Computed values

Task: estimate the PET-OMat-S (machine-learned potential) result for MoCrAsP₃ [Cm].
Answer: average volume per atom 14 Å³ per atom

Task: estimate the r²SCAN result for C substituting for N (site 1 of 2) in Mn2N [P-31m] (1 in 9).
Answer: substitution energy 0.6 eV

Task: estimate the r2SCAN+D3(BJ)-ATM result for intermetallic Sr₂PdIn₂Sn₄ [I4/mmm].
Answer: N(E) within ~0.2 eV of EF 0.512 states/eV per atom

Task: estimate the r²SCAN result for the (010) surface plane of MnPdTe₄ (manganese palladium telluride) [C2/m] (6.0 Å thick film).
Answer: net spin moment 0.7 Bohr magnetons per atom

Q: What does r²SCAN give for a neutral phosphorus-site vacancy (VP) (site 1 of 3) in Nb₈As₃P₅ [Cmm2] (32-atom supercell)?
A: The average nearest-neighbor outward relaxation at the defect site is 0.032 angstrom and the largest atomic shift in the host crystal is 0.070 angstrom.

Task: estimate the r²SCAN result for the (100) surface of AgCu4Al2 [I4/mmm] (4.5 Å film).
Answer: work function Φ 4.2 eV

Task: estimate the HSE06+D3(BJ) result for a sheet of W2Mo3S6Se4 [Cm] (1 layer).
Answer: electron effective mass 0.39 m0

Task: estimate the r²SCAN result for a neutral nitrogen-site vacancy (VN) (site 1 of 3) in Ti₇CN₆ [C2/m] (42-atom supercell).
Answer: average nearest-neighbor outward relaxation at the defect site 0.090 angstrom and largest atomic shift in the host crystal 0.104 angstrom

Task: estimate the rSCAN result for SnSi₅C₄Ge₂ [Pmm2].
Answer: N(E) within ~0.4 eV of EF 0.105 states/eV per atom

Task: estimate the PBEsol result for Na₃LiCa₄Tl₄Sn₄ [P4̄3m] (remark: doubtful: the k-mesh, or the interpolation on it, may be too coarse).
Answer: energy relative to the composition-weighted average of NaCaTlSn and LiCaTlSn in their F4̄3m forms -1.806 meV/atom

Q: What does HSE06 give for a neutral lanthanum antisite on the barium site (LaBa) (12-fold site) in Ba₃LaFe₂O₉ (barium lanthanum iron oxide) [P3̄m1] (30-atom supercell)?
A: The total magnetic moment per cell is 15 μB and the max. atomic spin moment ms is 3.431 μB.

Task: estimate the HSE06 result for SnSi₃ (tin silicide) [P1].
Answer: heat of formation 0.3 eV atom⁻¹

Task: estimate the r²SCAN result for Al₃GaSb₄O₁₆ [C2].
Answer: directional harmonic mean hole mass ⟨1/mh*⟩⁻¹ 2.378 m0 and energy relative to the composition-weighted average of GaSbO₄ and AlSbO₄ in their Pnc2 forms 1.480 meV/atom

Q: What does r2SCAN+D3(BJ) give for a neutral calcium-site vacancy (VCa) (next to 5 Al and 2 Si) in Ca₄Al₃Si (calcium aluminum silicide) [Pmm2] (32-atom host supercell, chemical potentials taken from the elemental phases)?
A: The defect formation enthalpy ΔHf is 2.7 eV.

Task: estimate the PET-OMat-S+D3(BJ) (machine-learned potential) result for CdHg₆SeTe₄S₂ [Cm].
Answer: heat of formation -0.2 eV atom⁻¹

Q: What does r²SCAN give for P substituting for C in TiSiC2 [P-4m2] (6.25% P)?
A: The length of lattice vector a is 3.213 angstrom, the cell parameter along the c axis is 4.700 angstrom, the mean dopant–neighbour distance over the 4 closest atoms is 2.289 angstrom and the atomic volume change ΔΩ/Ω0 is 3.360 %.

Q: What does r²SCAN give for a neutral Al vacancy (13-fold site) in Co3CuAl4 [P4/mmm] (32-atom cell, from the pure elements)?
A: The defect formation enthalpy ΔHf is 2.5 eV.

Task: estimate the HSE12 result for the (010) surface plane of Cs₂CaCd₂S₄ (cesium calcium cadmium sulfide) [C2/m] (8.4 Å thick film).
Answer: theoretical bandgap 2.7 eV

Q: What does PBEsol give for Co₂AlSi (cobalt aluminum silicide) [P4/mmm]?
A: The length of lattice vector a is 2.681 angstrom, the cell parameter along the c axis is 6.044 angstrom, the ρ is 6.612 g/cm³, the mean NN distance is 2.380 angstrom and the shortest interatomic distance is 2.332 angstrom.

Q: What does HSE06 give for substitutional titanium on the vanadium site (Ti_V) in Mg₂VRh₅B₂ (magnesium vanadium rhodium boride) [P4/mbm] (on 1 of 4 sublattice sites)?
A: The N(E) within ~0.4 eV of EF is 0.205 states/eV per atom, the spin polarization near EF is 7.67 % and the max. atomic spin moment ms is 1.353 μB.

Q: What does PBEsol give for substitutional lanthanum on the barium site (LaBa) in Ba₂ScRuO₆ (barium scandium ruthenium oxide) [Fm3̄m] (on 1 of 6 sublattice sites) (remark: not the ground state)?
A: The max. atomic spin moment ms is 1.468 μB.

Task: estimate the BEEF-vdW result for substitutional calcium on the barium site (CaBa) (12-fold site) in intermetallic Ba₂SrIn [P4mm] (on 1 of 16 sublattice sites).
Answer: N(E) within ~0.4 eV of EF 1.206 states/eV per atom

Q: What does HSE06 give for a neutral gallium antisite on the copper site (GaCu) (5-fold site) in intermetallic Ca₂Cu₃ZnGa₄ [P4̄m2] (30-atom supercell)?
A: The N(E) within ~0.4 eV of EF is 0.328 states/eV per atom.

Task: estimate the PBEsol result for intermetallic MnFe₃Co₃ [R3m].
Answer: length of lattice vector a 2.442 angstrom, cell parameter along the c axis 42.08 angstrom, ρ 9.149 g/cm³, mean NN distance 2.430 angstrom and shortest interatomic distance 2.400 angstrom